First-principles data

formula & symmetry & theory & result \\
\hline
TaNbPd & I4mm & r²SCAN & interband contribution to ε$_{2}$ at 3 eV 19; interband contribution to ε$_{2}$ at 5 eV 14 \\
HfTaGe & Pnma & r²SCAN & interband contribution to ε$_{2}$ at 3 eV 14; interband contribution to ε$_{2}$ at 5 eV 12 \\
ScBe13 & Fm-3c & r²SCAN & interband contribution to ε$_{2}$ at 3 eV 13; interband contribution to ε$_{2}$ at 5 eV 9.5 \\
Ba2Au6GaSi & Fm-3m & r²SCAN & interband contribution to ε$_{2}$ at 0.5 eV 58; interband contribution to ε$_{2}$ at 0.75 eV 65; interband contribution to ε$_{2}$ at 1 eV 24; interband contribution to ε$_{2}$ at 1.25 eV 11; interband contribution to ε$_{2}$ at 1.5 eV 7.2; interband contribution to ε$_{2}$ at 2 eV 5.5 \\
LaRu$_{4}$P$_{12}$ & Im$\bar{3}$ & r²SCAN & interband contribution to ε$_{2}$ at 3 eV 15; interband contribution to ε$_{2}$ at 5 eV 17 \\
LaZnIn$_{4}$ & P2$_{1}$/m & r²SCAN & interband contribution to ε$_{2}$ at 3 eV 14; interband contribution to ε$_{2}$ at 5 eV 4.3 \\
TiRh4Zn2Sn & P4/mmm & r²SCAN & interband contribution to ε$_{2}$ at 0.5 eV 17; interband contribution to ε$_{2}$ at 0.75 eV 18; interband contribution to ε$_{2}$ at 1 eV 21; interband contribution to ε$_{2}$ at 1.25 eV 21; interband contribution to ε$_{2}$ at 1.5 eV 19; interband contribution to ε$_{2}$ at 2 eV 23 \\
NbAs (niobium monoarsenide) & Pnma & r²SCAN & interband contribution to ε$_{2}$ at 0.5 eV 45; interband contribution to ε$_{2}$ at 0.75 eV 28; interband contribution to ε$_{2}$ at 1 eV 23; interband contribution to ε$_{2}$ at 1.25 eV 22; interband contribution to ε$_{2}$ at 1.5 eV 23; interband contribution to ε$_{2}$ at 2 eV 19 \\
CaCu$_{8}$Zn$_{4}$ & I4/mmm & r²SCAN & interband contribution to ε$_{2}$ at 3 eV 7.9; interband contribution to ε$_{2}$ at 5 eV 4.9 \\
Y$_{4}$AuBiSe$_{2}$ & P2/m & r²SCAN+rVV10 & interband contribution to ε$_{2}$ at 0.5 eV 35; interband contribution to ε$_{2}$ at 0.75 eV 30; interband contribution to ε$_{2}$ at 1 eV 21; interband contribution to ε$_{2}$ at 1.25 eV 13; interband contribution to ε$_{2}$ at 1.5 eV 11; interband contribution to ε$_{2}$ at 2 eV 7.0 \\
SrSc$_{4}$S$_{6}$ & Cmcm & r²SCAN & interband contribution to ε$_{2}$ at 0.5 eV 8.4; interband contribution to ε$_{2}$ at 0.75 eV 7.7; interband contribution to ε$_{2}$ at 1 eV 10; interband contribution to ε$_{2}$ at 1.25 eV 5.8; interband contribution to ε$_{2}$ at 1.5 eV 2.4; interband contribution to ε$_{2}$ at 2 eV 1.3 \\
BaSrSb & F$\bar{4}$3m & r²SCAN+rVV10 & interband contribution to ε$_{2}$ at 0.5 eV 0.22; interband contribution to ε$_{2}$ at 0.75 eV 0.10; interband contribution to ε$_{2}$ at 1 eV 0.74; interband contribution to ε$_{2}$ at 1.25 eV 4.0; interband contribution to ε$_{2}$ at 1.5 eV 5.1; interband contribution to ε$_{2}$ at 2 eV 2.1 \\
Sr$_{2}$Cu$_{3}$GaAl$_{4}$ & P$\bar{4}$m2 & r²SCAN & interband contribution to ε$_{2}$ at 3 eV 8.4; interband contribution to ε$_{2}$ at 5 eV 5.2 \\
TiTaFe4 & F-43m & r²SCAN & interband contribution to ε$_{2}$ at 3 eV 18; interband contribution to ε$_{2}$ at 5 eV 10 \\
La$_{4}$As$_{3}$Se & I4/mmm & r²SCAN+rVV10 & interband contribution to ε$_{2}$ at 3 eV 7.1; interband contribution to ε$_{2}$ at 5 eV 7.5 \\
CaLa$_{4}$Au$_{5}$ & P4/mmm & r²SCAN & interband contribution to ε$_{2}$ at 0.5 eV 60; interband contribution to ε$_{2}$ at 0.75 eV 41; interband contribution to ε$_{2}$ at 1 eV 25; interband contribution to ε$_{2}$ at 1.25 eV 18; interband contribution to ε$_{2}$ at 1.5 eV 14; interband contribution to ε$_{2}$ at 2 eV 14 \\
TlMn3S6 & P-3m1 & r²SCAN+rVV10 & interband contribution to ε$_{2}$ at 3 eV 11; interband contribution to ε$_{2}$ at 5 eV 6.3 \\
LaNi$_{4}$Sb$_{2}$ & P4$_{2}$/mnm & r²SCAN & interband contribution to ε$_{2}$ at 0.5 eV 69; interband contribution to ε$_{2}$ at 0.75 eV 42; interband contribution to ε$_{2}$ at 1 eV 24; interband contribution to ε$_{2}$ at 1.25 eV 21; interband contribution to ε$_{2}$ at 1.5 eV 20; interband contribution to ε$_{2}$ at 2 eV 16 \\
MoRh$_{4}$Pt$_{4}$ & P1 & r²SCAN & interband contribution to ε$_{2}$ at 3 eV 18; interband contribution to ε$_{2}$ at 5 eV 5.3 \\
MgNbPd$_{4}$ & C2/m & r²SCAN & interband contribution to ε$_{2}$ at 3 eV 19; interband contribution to ε$_{2}$ at 5 eV 6.1 \\
TiNb$_{2}$S$_{6}$ & C2/m & r²SCAN+rVV10 & interband contribution to ε$_{2}$ at 0.5 eV 6.5; interband contribution to ε$_{2}$ at 0.75 eV 5.9; interband contribution to ε$_{2}$ at 1 eV 8.9; interband contribution to ε$_{2}$ at 1.25 eV 10; interband contribution to ε$_{2}$ at 1.5 eV 12; interband contribution to ε$_{2}$ at 2 eV 9.1 \\
La2Au4Ge3Sb & P-4m2 & r²SCAN & interband contribution to ε$_{2}$ at 3 eV 14; interband contribution to ε$_{2}$ at 5 eV 7.6 \\
SrAu4Al8Si & P4mm & r²SCAN & interband contribution to ε$_{2}$ at 3 eV 18; interband contribution to ε$_{2}$ at 5 eV 7.1 \\
ZrFePd$_{6}$ & P4/mmm & r²SCAN & interband contribution to ε$_{2}$ at 3 eV 19; interband contribution to ε$_{2}$ at 5 eV 7.1 \\